Simulation summary

amorphous InGaZnO4 cooled from the melt at 3 K/ps, Ga atom (bonded to 4 O at 1.79 to 1.98 Å), undefected host, quenched structure no. 4
functional: LAK on r2SCAN geometries
remark: such values missed their lab check; a learned potential made the glass
nuclear quadrupole coupling constant C_Q of ⁷¹Ga: 34.8 MHz